DFT results

We ran PET-OMAD-S (machine-learned potential) on orthorhombic AlGaMgO₄ (Imma) (ε_biax = +2% in the (001) plane) and found that its volume is 10.2 Å³ per atom.
When rhombohedral ordered Sn₀.₃₇₅Si₀.₆₂₅ (R3m) (ε_biax = +0.8% in the (0001) plane) is calculated with GFN1-xTB (tight binding), the volume is 26.0 Å³ per atom.
We ran PBE+D3(BJ) on Hf2ZrSe3Te3 (Cm) and found that its volume is 26.7 Å³ per atom.
When tetragonal ordered Sn₀.₁Si₀.₄Ge₀.₅ (I4̄m2) (+1% [110] uniaxial strain) is calculated with PET-MAD-S 1.6 (machine-learned potential), the volume is 22.8 Å³ per atom.